DFT results

We ran r2SCAN meta-GGA on NaSnP (R3m, rhombohedral) and found that its volume per atom is 26.2 A^3/atom.
When NaAlSiS$_{4}$ (I$\bar{4}$, tetragonal) is calculated with r2SCAN meta-GGA, the ρ$_{calc}$ is 2.07 g/cm³.